DFT results

crystal	space group	system	functional	remark	result
orthorhombic S4SnW	Pmmn	2D slab, 1 layer	HSE06	-	DOS near E_F (about ±0.2 eV) 0.194 states/eV per atom
hexagonal lithium niobite (LiNbO2)	P63/mmc	boron on the oxygen site (B_O), 1 in 16	LAK	-	cell spin magnetic moment 0.922 μB; maximum site-projected spin moment 0.297 μB
orthorhombic LaRhSi2	Cmcm	-	GGA-PBEsol	-	minimum optical phonon frequency ω_min at the Γ point (imaginary modes negative) 78.93 cm-1
cubic Al4CuInO8	F-43m	neutral missing copper atom (v_Cu), 56-atom cell, from the pure elements	r2SCAN+D3(BJ)	-	energy of formation 0.06 eV
orthorhombic BiCaPd3	Imma	neutral bismuth-on-calcium antisite (Bi_Ca), 30-atom cell	r²SCAN	-	DOS near E_F (about ±0.4 eV) 0.429 states/eV per atom
triclinic ordered Hf0.375Zr0.625N	P-1	neutral missing zirconium atom (v_Zr) (site 2 of 3), 32-atom cell, from the pure elements	r2SCAN+SOC	doubtful: it includes the strain energy of another functional's geometry	energy of formation 2.45 eV
La2Ir2Cu	Immm	-	HSE06	-	computed E_g 0.00 eV
Y2Zn8InGa	Immm	-	LDA	-	DOS near E_F (about ±0.4 eV) 0.348 states/eV per atom
hexagonal Al3Rh	P63/mmc	-	GGA-PBEsol	-	minimum optical phonon frequency ω_min at the Γ point (imaginary modes negative) 87.14 cm-1
ZrTiPt2Si2	Pmc21	(010) surface, 14.9 Å film	v2-sregTM	-	DOS near E_F (about ±0.2 eV) 0.574 states/eV per atom
tetragonal NiPt8	I4/mmm	(100) face, 4.1 Å film	GAM	-	magnetization M 0.06 μB per atom
monoclinic Nb2PtSe6	C2/m	2D slab, 1 layer	r2SCAN+rVV10+SOC	-	DOS near E_F (about ±0.2 eV) 0.190 states/eV per atom